First-principles data

zincblende indium(III) arsenide (F-43m, No. 216), vanadium at the indium position, charge q = 0, 2S = 2, n_def = 1×10²⁰ cm⁻³ by PBEsol (partly with r²SCAN force constants) + T-matrix and Boltzmann transport (remark: the same calculation in r2SCAN missed its lab check; leaves out scattering by the defect's spin or reorientation; the host's gap nearly or wholly closes in this functional) -> mean phonon-defect scattering rate from the force-constant change alone (0.5 THz) 0.073 ns⁻¹, mean phonon-defect scattering rate from the force-constant change alone (1 THz) 2.9 ns⁻¹, mean phonon-defect scattering rate from the force-constant change alone (1.5 THz) 34 ns⁻¹, mean phonon-defect scattering rate from the force-constant change alone (2 THz) 27 ns⁻¹